First-principles data

C18H20CdN6O8 (P-1) / r²SCAN+rVV10 / energy spacing of the two uppermost valence bands 0.21 eV
trigonal YCsGeI₆ (No. 149) / r²SCAN+rVV10 / energy spacing of the two uppermost valence bands 0.41 eV